Compound & Symmetry & Theory & Remark & a-axis phonon-limited resistivity at 295 K [uOhm cm] & Electrical resistivity due to phonon scattering at 295 K, current along b [uOhm cm] & Phonon-limited electrical resistivity along c at 295 K [uOhm cm] & Direction-averaged phonon-limited resistivity at 295 K [uOhm cm] \\
\hline
ScPtGa & Pnma & r2SCAN + Boltzmann transport & this method missed its lab check & 22.5 & 26.6 & 41.1 & 28.2 \\